* TiTaN in No. 156: PBEsol+SOC T$_c$ using a Morel–Anderson pseudopotential μ* of 0.10 0.00 K, T$_c$ using a Morel–Anderson pseudopotential μ* of 0.16 0.00 K
* Ni$_3$SnS$_4$ in No. 5: r2SCAN meta-GGA (remark: has imaginary modes; without LO-TO splitting) top zone-centre optical mode 330 cm⁻¹
* LaCuZnP2 in P3m1: r2SCAN meta-GGA highest longitudinal-optic (LO) polar mode frequency 339 cm⁻¹
* platinum(IV) sulfide (PtS$_2$) in No. 166, 600 K: r2SCAN+rVV10 κ$_L$ along a 70 W m-1 K-1, lattice thermal conductivity κ$_l$ in the b direction 70 W m-1 K-1, phonon thermal conductivity parallel to c 1.4 W m-1 K-1